First-principles data

Sn impurity at the Sigma 3 (112) symmetric tilt boundary about [1-10] in bcc Mo, A = 0.73 nm² per solute; RPBE (remark: the same calculation in r2SCAN missed its lab check); segregation energy from a substitutional site in bulk Mo (negative if bound) (most stable site): -0.25 eV